{"formula": "one Bi atom on free-standing monolayer 1H-MoS2 with a 21.8° tilt boundary of pentagons and heptagons, with S-S bonds", "xc": "rev-vdW-DF2 on r2SCAN+rVV10 geometries", "remark": "the same calculation in r2SCAN+rVV10 missed its lab check", "binding energy at the global-minimum site with respect to the free atom, positive if bound [eV]": 0.83, "energy at the penetration transition state, referenced to the free atom [eV]": 1.48, "relative energy of the deepest site (zero: adatom on pristine sheet) [eV]": -0.43, "transition-state energy for passing through the sheet, relative to an adatom on the pristine sheet [eV]": 1.88}
{"formula": "low-density amorphous structure of InGaZnO4 at 5.24 grams per cubic centimetre", "case": "O atom (bonded to 1 In and 2 Zn; 3.86 Å from the defect) at an O vacancy holding one H (charge +1; as H on metal; the missing O was bonded to 1 In, 1 Ga and 1 Zn; nearest metals In at 2.1 Å, Zn at 2.4 Å, Ga at 3.3 Å, In at 3.5 Å and Zn at 3.7 Å)", "xc": "LAK on r2SCAN geometries", "remark": "such values missed their lab check; a learned potential made the glass; includes a lasting rearrangement of the glass", "¹⁷O C_Q [MHz]": 2.35}
{"formula": "Ti on Zr's site in a stack of monoclinic ZrO2(010) between TiN(001) electrodes with 5.5 more O per nm²", "case": "site in the monoclinic-phase ZrO2 film with 7 O bonds, 3.1 Å from the electrode's outermost plane at interface 1, 9.2×10¹³ cm⁻²", "xc": "LAK", "remark": "one site in one model; not checked against measurements", "formation energy at the electrode's Fermi level (against hcp Ti and hcp Zr) [eV]": 1.19}
{"formula": "Si(100)-(2×1) with every dimer capped by one OH and one H, the OH groups aligned on one side of the row", "case": "surface O atom (bonded to Si, and to Hf of the adsorbate; level with the adsorbate-free surface's top heavy atom) beside the adsorbed product of the step O-H* + HfCl4 → O-HfCl3* + HCl, adsorbed at a surface density of 0.85 × 10¹⁴ per cm²", "xc": "r2SCAN on r2SCAN+rVV10 geometries", "remark": "the product may have lower forms", "ground-state q_Bader(O) [e]": -1.44, "Bader charge of O with the core hole (hole charge included) [e]": -0.85}